Computed values

r2SCAN gives ScTa2C3 (R3m) a ΔEf of -0.65 eV per atom.
r2SCAN gives Au5CuPt3 (No. 157) a ΔEf of -0.02 eV per atom.
r2SCAN gives Ca21HgSn6Te28 (R-3) a ΔEf of -1.47 eV per atom.
r2SCAN predicts that Ta3Nb3Sn2 (P4mm) has a ΔEf of 0.01 eV per atom.
r2SCAN gives Nd8Al3N6 (P-3m1) a ΔEf of -1.25 eV per atom.
r2SCAN+rVV10 gives Sn3Sr14As12 (No. 146) a ΔEf of -1.24 eV per atom.
r2SCAN gives PdNiW (No. 59) a ΔEf of -0.01 eV per atom.
r2SCAN gives Ca4Ir2Si (P4/mmm) a ΔEf of -0.28 eV per atom.
r2SCAN gives CaSb2O4 (C2/m) a ΔEf of -2.02 eV per atom.
r2SCAN+rVV10 predicts that CsZnScS3 (Cmcm) has a ΔEf of -1.70 eV per atom.
r2SCAN+rVV10 gives PbGe2O6 (No. 162) a ΔEf of -1.62 eV per atom.
r2SCAN gives BaSrGe2 (Pmmn) a ΔEf of -0.72 eV per atom.
r2SCAN gives Zr2ZnN3 (No. 160) a ΔEf of -1.35 eV per atom.
r2SCAN gives SnGaBeAg3O6 (No. 188) (no spin) a ΔEf of -1.36 eV per atom.
r2SCAN+rVV10 gives BiRu4Sc3 (No. 229) a ΔEf of -0.49 eV per atom.
r2SCAN gives Sc3Sb2N2 (No. 164) a ΔEf of -1.42 eV per atom.
r2SCAN+D4 gives HgNO3I (No. 62) a ΔEf of -0.37 eV per atom.
r2SCAN gives Mn4SiSb2 (No. 140) a ΔEf of -0.18 eV per atom.
r2SCAN+rVV10 gives Ga2Zn10Ni8MgGe3 (No. 8) a ΔEf of -0.24 eV per atom.
r2SCAN+D4 gives SbS (No. 164) a ΔEf of -0.18 eV per atom.
r2SCAN predicts that Cs4Ta7Se14 (Pm) has a ΔEf of -1.14 eV per atom.
r2SCAN predicts that Ta4SbSe (No. 99) has a ΔEf of -0.33 eV per atom.
r2SCAN predicts that SnAlTi4B3N (No. 187) has a ΔEf of -1.00 eV per atom.
HSE06+D3 gives W2Al3Bi3Se13 (No. 149) a ΔEf of -0.61 eV per atom.